Simulation summary

According to r²SCAN+rVV10, the reaction Te(C2H5)2(g) → TeC2H5* + C2H5* (dissociative adsorption; TeC2H5 goes to the As atom and C2H5 to the Al atom) at two bonded surface atoms (bare Al and bare As) on clean (110) AlAs (calculated in a cell of 1.36 square nanometers) has a TS bond length of the new Te-As bond of 3.21 Å, a TS bond length of the new C-Al bond of 2.12 Å and a saddle-point distance R(Te···C) of the bond broken in the reaction of 2.99 Å. According to r²SCAN, the recoil ejection of F from the surface of Si0.5Ge0.5(100)-(2×1):H, one H per dimer atom, with an F areal density of 6.5 nm⁻² replacing H (PKA: outermost F with 1 F–Si bond to the surface, direction: outward normal, cell: 1.22 nm², temperature: 0 K) (remark: Bader's method divides the host's own bonds unreliably) has an average net atomic charge (Bader) per Si atom bonded to it before the recoil is applied of 2.53 e. At the r²SCAN+rVV10 level, the reaction Mn(C2H5)* + Cl* → Mn vacancy + MnCl(C2H5)(g) at a top Mn atom (originally bonded to 5 Cl) on MnCl2(10-14) (simulation cell with a 1.58 nm² cross-section parallel to the surface) (remark: not checked against measurements) shows a desorption energy (E_des) of the etch product of 2.28 eV. According to r²SCAN, ZrO2 (Pca2₁) doped with Sn at 6.25% of the cation sublattice (one Zr30Sn2O64 quasi-random supercell as a single-domain (001) film, equibiaxial strain of -2%, Voigt axes set with 1 on the long axis and 3 on the polarization vector counted from the fluorite structure) (remark: not checked against measurements) has an elastic stiffness constant C44 of 91 GPa, an elastic stiffness constant C55 of 92 GPa and an elastic stiffness constant C66 of 140 GPa. At the HSE level, a C dopant on an O site paired with a Mg dopant on a Hf site in ordered Hf0.5Zr0.5O2 (Pc, monoclinic) (polar orthorhombic phase, Hf and Zr in alternate (001) planes, charge +1, spin 1/2, on the O site with 2 Hf and 1 Zr at a mean 2.11 Å, about C1 symmetry, nucleus: C with 2 O at 1.38 to 1.41 Å, 1 Mg at 2.23 Å and 1 Hf at 2.26 Å, part of the defect and with the most spin) (remark: this charge is never the stable one) shows a ¹³C Fermi contact term a of 71.8 MHz, an anisotropic ¹³C HFC A_aniso (A∥ = A_iso + 2A_aniso) of 61.1 MHz, a spin-up minus spin-down electron count in the atom's Voronoi cell of 0.569 electrons, a s contribution to the site's PAW-sphere spin magnetisation of 0.020 electrons and a p contribution to the site's PAW-sphere spin magnetisation of 0.303 electrons. At the TASK level, Ge on Zn's site near the interface of amorphous HfO2 on amorphous InGaZn4O7 (1.7 Å into the amorphous InGaZn4O7 from interface 1) (remark: one site in one model; shallow levels aren't counted) shows a stable charge state across the a-InGaZn4O7 band gap of 2 e. According to r²SCAN+rVV10, a wurtzite Al0.67Sc0.33N(0001) film sandwiched between two W(110) electrodes under short-circuit boundary conditions (8 cation planes thick, ordered alloy with zigzag chains of the rarer cation, bcc W strained to fit the film, abrupt single-domain model, with 1/3 N removed for each outermost cation at its top interface, polarized away from the top interface) (remark: not checked against measurements) has a Δ(E_CBM − EF) at the top interface relative to the stoichiometric termination of -0.02 eV. At the r²SCAN with a full core hole level, an O atom (neighbours In at 2.10 Å (which has 5 O), In at 2.14 Å (5 O), In at 2.19 Å (5 O); 3.18 Å from the defect) at an O vacancy (charge +2; the missing O was bonded to 3 In; nearest metals In at 2.3 Å, In at 2.5 Å, In at 3.2 Å, In at 3.6 Å and In at 3.7 Å) in a-InZnO (In:Zn = 5:1) (broadening of 1 eV, energy axis shifted so the ZnO peak matches experiment) (remark: not checked against measurements; a learned potential made the glass; includes a lasting rearrangement of the glass) shows a σ_peak (O K-edge absorption, 1st of 5 peaks) of 0.77 Mb, an absolute height of the 2nd of 5 peaks in the oxygen K-edge absorption spectrum of 0.76 Mb, a peak absorption cross section σ_peak at the oxygen K edge (3rd peak out of 5) of 0.77 Mb, a peak absorption cross section σ_peak at the oxygen K edge (4th peak out of 5) of 0.67 Mb and a peak absorption cross section σ_peak at the oxygen K edge (5th peak out of 5) of 0.41 Mb.